Computed values

crystal  symmetry  system  theory  remark  result
Ga3AlAs3Sb  R3m  (11-20) surface, 6.1 Å film  DFT (PBEsol)  doubtful: the gap is so narrow that the bands may be crossed or inverted  calculated energy band gap 0.07 eV
Zr2NbRh intermetallic  P4/mmm, tetragonal  -  r2SCAN-L  -  electronic density of states near the Fermi level (within about 0.4 eV) 1.006 states/eV per atom
Pd2Ag2Al intermetallic  I4/mmm, tetragonal  (110)-oriented surface, 4.1 Å thick  DFT (PBEsol)  -  surface energy σ 1.42 J/m²
SnBiSbTe4  -  neutral Te-on-Sb antisite in a sheet, 28-atom cell, from the pure elements  MS1  doubtful: it includes the strain energy of another functional's geometry  ΔE_f 1.00 eV